DFT results

## uncovered (0001) face of ruthenium, surface Ru atom (bonded to 9 Ru, and to 2 C of the adsorbate; 0.1 Å above the adsorbate-free surface's top heavy atom) beside intact adsorbed hexafluoroacetylacetone (enol), areal coverage of 0.99 per square nanometer
r²SCAN ΔSCF on r²SCAN+rVV10 geometries results
remark: its lab check passed, but had no case like this
Fermi-referenced Ru 3d5/2 XPS binding energy calibrated to a single measured peak: 279.70 eV
Ru 3d5/2 binding energy shift relative to the substrate peak: -0.30 eV
initial-state Ru 3d5/2 chemical shift referenced to the substrate signal: -0.37 eV
ΔBE_final(Ru 3d5/2) vs. substrate peak: 0.07 eV

## bare RuAl(110), surface Ru atom (bonded to 6 Al and 4 Ru, and to 2 C of the adsorbate; 0.2 Å above the adsorbate-free surface's top heavy atom) beside intact adsorbed hexafluoroacetylacetone (enol), coverage 1.00 per nm²
PBEsol ΔSCF on r²SCAN+rVV10 geometries results
remark: its lab check passed, but had no case like this; its calibration, in a metal, may not carry over
Fermi-referenced Ru 3d5/2 XPS binding energy calibrated to a single measured peak: 278.99 eV